First-principles data

At the DFT-LDA level, O substituting for N in willemite-II Si3N4 in I-43d (6.25% O) (remark: doubtful) shows a net spin moment of the cell of 0.000 μB and a largest spin moment on one atom of 0.000 μB.
According to WC, ordered Cs$_{0.5}$Rb$_{0.5}$F (11$\bar{2}$0) in R$\bar{3}$m (6.3 Å film) has a computed smallest direct gap of 4.104 eV.